Calculated properties

Task: estimate the CHGNet 0.3.0 (machine-learned potential) result for Mn2CoAl [F-43m] (sheared by +4.5% between the [110] and [001] axes) (remark: without LO-TO splitting).
Answer: top zone-centre optical mode 316 cm^-1